## N2Ru2TiV (Imm2, no. 44)
HSE06 results
enthalpy of formation: -0.6 eV/atom

## LaLuSe3 (Pnma)
PBEsol results
min. optical phonon freq. at Γ (imag. as negative): 28.35 cm⁻¹
average high-frequency dielectric constant: 8.661
static refractive index n(0) averaged over directions: 2.943

## CdRu2Al3 (P4/mmm)
r2SCAN results
min. optical phonon freq. at Γ (imag. as negative): 72.09 cm⁻¹

## Al3B2N5 (R3m)
LDA results
computed smallest direct gap: 3.856 eV

## HfRuCoSi (F-43m)
PBEsol results
B_0: 224 GPa

## Au2Ni3Y (P6/mmm, no. 191), on the lattice of YNi3Cu2
PBEsol results
min. optical phonon freq. at Γ (imag. as negative): 16.14 cm⁻¹

## AgBaNaSnTe4 (I-4, no. 82)
TASK results
computed E_gap: 1.1 eV

## Ge3N2 (R-3m, no. 166)
PET-OMat-S (machine-learned potential) results
enthalpy of formation: 0.5 eV/atom

## InY2Zn (I4/mmm, no. 139)
optB88-vdW results
electronic DOS in a window of about ±0.4 eV centered on the Fermi energy: 0.697 states/eV per atom

## LaPbZr (P4/nmm, no. 129)
r2SCAN results
unit cell dimension a: 4.528 Å
c: 8.785 Å
ρ_calc: 8.064 g/cm3
average nearest-neighbor distance ⟨d_NN⟩: 3.203 Å
mean interatomic distance between lead and its 9 nearest neighbouring atoms: 3.268 Å

## Ta2Nb7 (C2/m), -2% biaxial strain in the (100) plane
optB88-vdW results
electronic DOS in a window of about ±0.2 eV centered on the Fermi energy: 1.461 states/eV per atom

## Ca2CuNRh (P4/mmm, no. 123)
HSE06 results
computed E_gap: 0.0 eV

## SiSn (P63mc, no. 186), -0.5% biaxial strain in the (0001) plane
DSH results
computed smallest direct gap: 0.992 eV

## CdPd2Pt (P4/mmm, no. 123), on the lattice of PtPd2In
HSE06 results
electronic DOS in a window of about ±0.2 eV centered on the Fermi energy: 0.542 states/eV per atom
⟨v_F⟩: 6.137 10⁵ m/s

## Rh4AlGaSi4 (C2/m)
PET-MAD-S 1.6 (machine-learned potential) results
B_0: 170 GPa

## AgBa2O6Sb (I4/m, no. 87)
N12 results
enthalpy of formation: -1.7 eV/atom